{"compound": "BaGa2Al2Se7", "space_group": "Pmn21", "method": "r2SCAN", "calculated energy gap [eV]": 2.38}
{"compound": "ScMoC₂(101̄1) slab", "space_group": "P6₃/mmc", "method": "r2SCAN", "workfunction [eV]": 3.76}
{"compound": "Ga₂GeSe", "space_group": "I4̄2d", "method": "HSE06", "calculated energy gap [eV]": 1.28}
{"compound": "GaP₃N₆", "space_group": "P1", "system": "temperature: 300", "method": "r2SCAN", "phonon thermal conductivity κph in the direction where it is highest, from the Boltzmann equation with r2SCAN at 300 K [W/mK]": 53.56, "average LTC at 300 K excluding isotope scattering, from r2SCAN Boltzmann transport calculations [W/mK]": 49.21, "Γ_4ph/Γ_total of heat-carrying phonons at 300 K (r2SCAN, BTE) [%]": 4.1, "Λ50 at 300 K (phonon BTE, r2SCAN) [nm]": 381.8, "κL along a at 300 K (BTE, r2SCAN) [W/mK]": 45.03, "r2SCAN lattice thermal conductivity κL in the b direction at 300 K from the phonon Boltzmann equation [W/mK]": 44.94}
{"compound": "Ga₄V₂O₁₁", "space_group": "R32", "method": "r2SCAN+D4", "magnetic moment per atom [μ_B/atom]": 0.00}
{"compound": "TiNb₄Al", "space_group": "P4/mmm", "system": "spin-orbit: if heavy", "method": "anisotropic Eliashberg theory in r2SCAN", "r2SCAN superconducting critical temperature from the anisotropic Eliashberg equations with any spin–orbit coupling (SOC) correction applied [K]": 9.2}
{"compound": "Li₃Hf₅Co₃Ni₂Ge₅", "space_group": "C2", "method": "r2SCAN+rVV10", "cell volume per atom [Å3/atom]": 14.2}
{"compound": "LaNi₃O₆", "space_group": "C2/m", "method": "r2SCAN+U", "incompressibility [GPa]": 128}
{"compound": "Mn2FeN3", "space_group": "I4/mmm", "method": "r2SCAN", "magnetic moment per atom [μ_B/atom]": 0.00}
{"compound": "In₃SbO₆", "space_group": "R3̄", "method": "r2SCAN", "magnetic moment per atom [μ_B/atom]": 0.00}
{"compound": "Al₃MoO₆", "space_group": "R3", "system": "temperature: 300, grain: 20", "method": "Boltzmann equation in PET-OMat, on a structure that the potential relaxed and DFT didn't", "mean LTC in 20 nm grains at 300 K from Boltzmann transport calculations using a machine-learned force field [W/mK]": 4.51}
{"compound": "V₅S₈", "space_group": "C2/m", "method": "r2SCAN", "magnetic moment per atom [μ_B/atom]": 0.00}
{"compound": "cinnabar-type HgTe", "system": "start: r²SCAN, carriers: electrons", "method": "G0W0@r2SCAN", "G0W0 electron effective mass along the lightest direction [m_e]": 0.19, "largest principal electron effective mass (G₀W₀) [m_e]": 0.35, "assured electron density-of-states effective mass (G0W0) [m_e]": 0.30, "electron complexity factor (G0W0)": 1.1, "assured electron complexity factor (G0W0)": 1.1}
{"compound": "RbTlGa₂Te₃", "space_group": "C2/m", "method": "r2SCAN+rVV10", "incompressibility [GPa]": 26}
{"compound": "Cu₄Au₂Be₂Te₃(114) slab", "space_group": "P4̄m2", "method": "r2SCAN", "surface energy γ [J/m²]": 0.48}
{"compound": "Tl2SeS", "space_group": "Fmmm", "method": "r2SCAN+rVV10", "modulus of elasticity in shear [GPa]": 15, "Young modulus [GPa]": 39}
{"compound": "K2SnSbCl", "space_group": "P3m1", "method": "r2SCAN+rVV10", "mass density [g/cm³]": 3.48, "decomposition energy ΔEd (compound minus competing phases) [meV atom⁻¹]": 2, "E_coh [eV/atom]": 3.05}
{"compound": "Bi₂CoCrO₆", "space_group": "R3", "method": "r2SCAN+U", "calculated energy gap [eV]": 1.42}
{"compound": "GaO", "space_group": "Aea2", "method": "DD-r2SCANH with spin-orbit coupling", "bandgap difference (lowest direct − fundamental, DD-r2SCANH) [eV]": 0.00}
{"compound": "Cu₃Si", "space_group": "P6₃/mmc", "method": "linear response in r2SCAN", "electron-phonon mass enhancement parameter λ": 0.28}
{"compound": "Ti₅Sn₂H₈(001) slab", "space_group": "P4/mmm", "method": "r2SCAN", "workfunction [eV]": 4.92}
{"compound": "NiAs-type MgPo", "method": "AMSET without the carriers' screening of phonons (r2SCAN's bands fitted to HSE06's, with spin-orbit coupling)", "AMSET-calculated electron mobility μe at 900 K [cm2/V·s]": 46, "n-type PF_max at 900 K calculated with AMSET [μW/(cm K²)]": 15.9, "AMSET thermopower at n = 10¹⁹ cm⁻³ and T = 900 K [μV K⁻¹]": -206, "peak n-type ZT at 900 K with an assumed lattice thermal conductivity": 0.66, "electron mobility μe at 900 K along the second-highest-mobility axis (AMSET) [cm2/V·s]": 42, "Fröhlich scattering rate for electrons in the pristine material at 900 K [per ps]": 152.2}
{"compound": "triclinic Mg₂B₂O₅", "method": "r2SCAN", "κL along a at 300 K (BTE, r2SCAN) [W/mK]": 12.17, "r2SCAN lattice thermal conductivity κL in the b direction at 300 K from the phonon Boltzmann equation [W/mK]": 10.81, "κL along c at 300 K (r2SCAN-BTE) [W/mK]": 10.35, "Λ50 at 300 K (phonon BTE, r2SCAN) [nm]": 34.1, "average LTC at 300 K excluding isotope scattering, from r2SCAN Boltzmann transport calculations [W/mK]": 11.40, "Γ_4ph/Γ_total of heat-carrying phonons at 300 K (r2SCAN, BTE) [%]": 8.1}
{"compound": "Ca₂Pb₂ZrTi₃O₁₂(1̄11) slab", "space_group": "P1", "method": "r2SCAN", "surface energy γ [J/m²]": 1.07}